Simulation summary

Task: estimate the r²SCAN result for a Ni3Sn-type La₃Al(213̄0) slab (P6₃/mmc, hexagonal).
Answer: surface energy γ 0.9 J m-2

Task: estimate the r²SCAN+rVV10 result for a Li₅Ga₂SbSe₈(101) slab (P4̄2m, tetragonal).
Answer: surface energy γ 0.7 J m-2

Task: estimate the PBEsol result for a ZrTaN₃(011) slab (Cmcm, orthorhombic).
Answer: surface energy γ 1.4 J m-2

Task: estimate the r²SCAN result for a TiAl₃(114) slab (I4/mmm, tetragonal).
Answer: surface energy γ 1.8 J m-2